Simulation summary

r²SCAN+rVV10 predicts that AsH3 adsorbed on an amorphous HfO2 surface carrying 6.7 F per nm² (associative (non-dissociative) adsorption at 0.84 nm⁻²) (remark: not checked against measurements; one small patch, and a learned potential made the glass; the surface is metastable, as it has a lower form; a bond of the surface opens) has an E_ads (negative for stable adsorption) of -0.72 eV. optB88-vdW//rev-vdW-DF2 predicts that NiCl2 adsorbed on the Ni/Si-terminated (111) surface of NiSi precovered with Ni at 7.8 nm⁻² (1.16 nm² of surface per periodic cell) (remark: the same calculation in rev-vdW-DF2 missed its lab check on clean surfaces; it may split as it lands) has an adsorption energy (negative values indicate binding) of -4.38 eV. r²SCAN+rVV10//rev-vdW-DF2 predicts that MoOCl3 on Mo(110) with 10.7 preadsorbed H atoms per nm² (1.12 nm² of surface per periodic cell) (remark: the same calculation in rev-vdW-DF2 missed its lab check on clean surfaces; it may split as it lands) has an adsorption energy (negative values indicate binding) of -4.73 eV.